Within r2SCAN, a neutral germanium-on-silicon antisite (Ge_Si) (next to 1 Ge and 3 Si) in rhombohedral ordered Si0.5Ge0.5 (R3m) (under +2.4% of biaxial strain in the (0001) plane ({111} on the underlying cubic axes), 32-atom cell, Si-rich) (remark: doubtful: it includes the strain energy of another functional's geometry) is found to have a defect formation enthalpy ΔHf of -0.10 eV. the (100) tetragonal CdZn2S3 surface (I-4m2) (3.9 Å film) was studied in PBE, where its E_vac − E_CBM equals 3.61 eV.